Simulation summary

Calculations on tetragonal FeO (I4/mmm, #139) with spin-polarised G0W0 from HSE06 (with PBE+U's spin-orbit coupling added) yield a CBM spin splitting (G0W0+SOC, HSE06 starting point) of 0.00 eV, a G0W0(HSE06) quasiparticle gap including SOC of 2.40 eV and an energy of the lowest unoccupied d state above the CBM (G0W0 on HSE06, with SOC) of 1.16 eV.

Calculations on rhombohedral Cr₂O₃ (R3̄c, #167) with spin-polarised G0W0 from HSE06 (with PBE+U's spin-orbit coupling added) yield a CBM spin splitting (G0W0+SOC, HSE06 starting point) of 0.00 eV, a G0W0(HSE06) quasiparticle gap including SOC of 4.88 eV and an energy of the lowest unoccupied d state above the CBM (G0W0 on HSE06, with SOC) of 0.00 eV.

With spin-polarised G0W0 from HSE06 (with PBE+U's spin-orbit coupling added), we obtain for post-perovskite NaNiF₃ a CBM spin splitting (G0W0+SOC, HSE06 starting point) of 0.00 eV, a G0W0(HSE06) quasiparticle gap including SOC of 8.68 eV and an energy of the lowest unoccupied d state above the CBM (G0W0 on HSE06, with SOC) of 0.72 eV.

Calculations on α-MnO₂ with spin-polarised G0W0 from HSE06 (with PBE+U's spin-orbit coupling added) yield a CBM spin splitting (G0W0+SOC, HSE06 starting point) of 0.00 eV, a G0W0(HSE06) quasiparticle gap including SOC of 3.26 eV and an energy of the lowest unoccupied d state above the CBM (G0W0 on HSE06, with SOC) of 0.00 eV.

With spin-polarised G0W0 from HSE06 (with PBE+U's spin-orbit coupling added), we obtain for tetragonal SrCrF₄ (I4/mcm, #140) a CBM spin splitting (G0W0+SOC, HSE06 starting point) of 0.75 eV, a G0W0(HSE06) quasiparticle gap including SOC of 6.71 eV and an energy of the lowest unoccupied d state above the CBM (G0W0 on HSE06, with SOC) of 1.29 eV.

With spin-polarised G0W0 from HSE06 (with PBE+U's spin-orbit coupling added), we obtain for orthorhombic NaFeF₃ (Cmcm, #63) a CBM spin splitting (G0W0+SOC, HSE06 starting point) of 0.00 eV, a G0W0(HSE06) quasiparticle gap including SOC of 5.89 eV and an energy of the lowest unoccupied d state above the CBM (G0W0 on HSE06, with SOC) of 1.35 eV.

With spin-polarised G0W0 from HSE06 (with PBE+U's spin-orbit coupling added), we obtain for O3-LiCrO₂ a CBM spin splitting (G0W0+SOC, HSE06 starting point) of 0.00 eV, a G0W0(HSE06) quasiparticle gap including SOC of 5.63 eV and an energy of the lowest unoccupied d state above the CBM (G0W0 on HSE06, with SOC) of 0.00 eV.